Computed values

crystal, space group, case, functional, remark, result
HfSe, P-6m2, -, DFT-PBEsol, -, formation energy -1.28 eV per atom
KCuH2, C2/m, "+3% uniaxial strain along [001], other dimensions held", hybrid DFT (HSE06), -, calculated smallest direct gap 2.551 eV
D03 YMg3, -, -, PET-OMAD-S (machine-learned potential), without LO-TO splitting, highest zone-center phonon frequency 240 cm⁻¹
AlSc3O6, P-3m1, -, SevenNet-l3i5 (machine-learned potential), -, bulk modulus 157 GPa
ScHfZr2N, P4/mmm, -, DFT-PBEsol, -, volume 18.2 Å³ per atom
CoNbSi, F-43m, -, GAM, -, volume 14.4 Å³ per atom
GaCoFeHf, F-43m, -, DFT-PBEsol, -, formation energy -0.47 eV per atom
SnCa2Te3, Immm, uniaxial strain ε = +1% along [010], DFT-PBEsol, -, calculated band gap 1.13 eV